Computed values

Compound, Space group, Method, C_abs/V of a small sphere in water (400–700 nm) [μm²/μm³], C_abs/V of a small sphere in water (700–1350 nm) [μm²/μm³]
hexagonal intermetallic Zr3IrGa5, "P-62m, No. 189", DFT-r2SCAN, 9.8, 3.7